Computed values

r2SCAN+rVV10 gives Sn(NMe2)4 adsorbed on bare β-Si3N4(0001) (adsorbed without dissociation, 0.67/nm²) (remark: the surface is metastable, as it has a lower form) a minimum Sn-N distance between adsorbate Sn and surface N of 2.14 angstrom, a minimum N-Si distance between adsorbate N and surface Si of 1.84 angstrom, a minimum H-Si distance between adsorbate H and surface Si of 1.66 angstrom, a largest Δr(Sn–N) upon adsorption of 0.302 angstrom, a largest Δr(C–H) upon adsorption of 0.144 angstrom and a largest Δr(C–N) upon adsorption of -0.084 angstrom.